Computed values

At the r²SCAN level, ZrTiCN [R3m] shows a density of states N(E) averaged over approximately EF ± 0.4 eV of 0.319 states/eV per atom.
According to rev-vdW-DF2, ordered Ta0.5Nb0.5C [R-3m] has a density of states N(E) averaged over approximately EF ± 0.4 eV of 0.341 states/eV per atom.
According to WC, cubic SnMg2 has a density of states N(E) averaged over approximately EF ± 0.4 eV of 0.124 states/eV per atom.
According to PBE, ZnCdNi4O8 [F-43m] has a density of states N(E) averaged over approximately EF ± 0.4 eV of 0.507 states/eV per atom, a near-EF spin polarization of 83.85 % and a highest spin moment of any atom of 0.764 Bohr magnetons.
At the r2SCAN+rVV10 level, VN [P63/mmc] shows a density of states N(E) averaged over approximately EF ± 0.4 eV of 0.477 states/eV per atom.
At the PBE level, ordered Hf0.5Zr0.25Ti0.25N [P2/m] shows a density of states N(E) averaged over approximately EF ± 0.4 eV of 0.374 states/eV per atom.
At the PBEsol level, Cd substituting for Zn in ZnIn2 [I4/mcm] (12.5% Cd) (remark: doubtful: the k-mesh, or the interpolation on it, may be too coarse) shows a density of states N(E) averaged over approximately EF ± 0.4 eV of 0.362 states/eV per atom.
According to PBE+D3(BJ), a neutral Al vacancy (next to 3 Ag and 9 Al) in AgAl3 [C2/m] (36-atom cell) has a density of states N(E) averaged over approximately EF ± 0.4 eV of 0.378 states/eV per atom.
At the PBE level, Pt3Ru5 [C2] shows a density of states N(E) averaged over approximately EF ± 0.4 eV of 1.086 states/eV per atom.
According to PBEsol, the point defect In_Si in orthorhombic PtSi [Pnma] (25% In doping) has a density of states N(E) averaged over approximately EF ± 0.4 eV of 0.227 states/eV per atom.
At the PBEsol level, the point defect Cu_Bi× in CuBi [P63/mmc] (periodic cell with 32 atoms) shows a density of states N(E) averaged over approximately EF ± 0.4 eV of 0.393 states/eV per atom.
At the PBEsol level, the point defect V_Sn× in Si3Ge2Sn [P3m1] (periodic cell with 24 atoms) shows a density of states N(E) averaged over approximately EF ± 0.4 eV of 0.270 states/eV per atom.